CaKI2Br [Cmcm] by mBEEF -> energy of mixing from KCaBr3 and KCaI3 in the Cmcm structure -2.873 meV/atom